Calculated properties

We ran PBEsol ΔSCF on r2SCAN+rVV10 geometries on a surface Ru atom (bonded to H and 9 Ru; 1.2 Å below the adsorbate-free surface's top heavy atom; one of 2 alike) beside intact adsorbed 3-hexyne on Ru(0001)-(2×2) with 0.25 ML of O in hcp sites (coverage 0.99 per nm²) (remark: its lab check passed, but had no case like this) and found that its Ru 3d5/2 core-level binding energy (CLBE, Fermi-level reference, aligned to one measured peak) is 279.59 eV and its ruthenium 3d5/2 core-electron binding energy shift (ΔCEBE) from the same level in the substrate is -0.40 eV.

We ran ωB97M-V/C-PCM//B3LYP-D4 on the aqueous cleavage of the In-O bond of In(OH)2(H2O)-OIn(OH)2(H2O) (a cluster model of In2O3) by oxalic acid (3 further explicit waters, etchant at 1 mol/L, a path on which the metal first binds the new group) (remark: this method missed its lab check; no saddle was found, so a constrained structure stands in for it; includes the metal's uptake of water; the metal may hold too few waters; forms with a further bridge, which can be much lower, were left out) and found that its ΔG(TS3, In–O cleavage) vs. separated reactants at 25 °C is -76.7 kJ/mol.

We ran r2SCAN on an O vacancy with added NH near the interface of amorphous HfO2 on amorphous InGaZn4O7 (0.6 Å into the amorphous InGaZn4O7 from interface 1) (remark: one site in one model; a metastable level in HSE06; the glass itself may hold the carrier; the same calculation in HSE06 missed its lab check) and found that its defect level (+1/0) above E_V of a-InGaZn₄O₇ is 0.03 eV.

We ran PBEsol on S atom adsorption on the (111) surface of cubic Ni (space group #225) (unreconstructed, with the A step (close-packed, with a square microfacet), on the vicinal (557) surface with terraces 12.0 Å wide, one S per 7.3 Å of step, with S at the step, in an hcp hollow, bonded to 2 Ni of the step's edge and 1 Ni of the terrace) and found that its vertical position with respect to the bulk-terminated step edge (positive upward) is 1.50 Å, its lateral position relative to the bulk-terminated step edge (lower-terrace side positive) is -0.62 Å and its d_min(S-Ni) is 2.10 Å.

When the Al_Cu–F_Cu defect pair in cubic Cu (space group #225) (108-site supercell, 2.97 Å apart, on lattice sites 2.53 Å apart, sharing no host neighbours) is calculated with r2SCAN (remark: this method missed its lab check on indium's pairs in Cu and Ag), the E_bind (> 0 attractive, < 0 repulsive) is 0.025 eV.

We ran RPBE//rev-vdW-DF2 on the reaction Ni(acac)2* → Ni(CH3C(O)CC(CH3)O)(acac)* + H* on Al/Ni-terminated NiAl(110) precovered with 7.3 CH3 per nm² (1.64 nm² cell, acac: acetylacetonate) and found that its transition-state energy relative to the gas-phase reactant is 4.54 eV.

When the gas-phase reaction Pt(PF3)4 → Pt(PF3)3 + PF3 is calculated with a collision-limit estimate on CCSD(T)//PBE0-D3(BJ) with Lindemann falloff (remark: not checked against measurements), the common logarithm of an upper bound to k in s⁻¹ at 300 °C, N₂ bath gas at 100 Pa is 6.7.

We ran transition-state theory on r2SCAN+rVV10 on the reaction Mo(cht)(CO)3 → Mo(cht)(CO)2* + CO* (Mo(cht)(CO)3 = tricarbonyl(cycloheptatriene)molybdenum) at a full inhibitor layer of (dimethylamino)trimethylsilane (bound by SiMe3(NMe2) → SiC5H14N* + ½ H2; 2.0 per nm²), less one molecule per cell, on pristine Mo(110) (1.54 nm² cell, gas at 10 Pa) (remark: not checked against measurements; from a constrained structure, not a true saddle; the product can fall back, so it assumes a further step that takes 1 s; with estimated vibrations) and found that its log10(net TOF / s⁻¹) at 150 °C, without competing reactions is 0.9, its log10(net TOF / s⁻¹) at 250 °C, without competing reactions is 0.9 and its log10(net TOF / s⁻¹) at 350 °C, without competing reactions is 0.8.